We ran PBEsol ΔSCF on r2SCAN+rVV10 geometries on a Hf atom (in C6H18HfN3; bonded to 3 N, and to 2 O of the surface) of the adsorbed product of the step O-H* + Hf(NMe2)4 → O-Hf(NMe2)3* + HNMe2 on amorphous HfO₂ surface with OH at an areal density of 6.7 nm⁻² (adsorption density 0.84 nm⁻²) (remark: its lab check passed, but had no case like this; one small patch, and a learned potential made the glass; the product may have lower forms; less sure for a transition metal in a compound) and found that its Hf 4f7/2 relative binding energy (substrate line set to zero) is -0.51 eV.